1. Co4Ni2Al3In3 (I4/mmm): DFT-LDA (remark: doubtful: it includes the strain energy of another functional's geometry) energy of mixing from Co2NiAl3 and Co2NiIn3 in the P4/mmm structure 82.50 meV/atom
2. tetragonal ordered Co₂NiAl₀.₅In₂.₅ (No. 139): HISS (remark: doubtful: the cell and its end members may not have kept one structure) energy of mixing from Co2NiAl3 and Co2NiIn3 in the P4/mmm structure 351.8 meV/atom